DFT results

| Compound | Case | Functional | Remark | Effective correlation energy U_eff at q = -3 [eV] |
|---|---|---|---|---|
| amorphous La2Si2O7 | interstitial C, mean over sites | HSE | this method failed its lab check; a learned potential made the glass | -0.63 |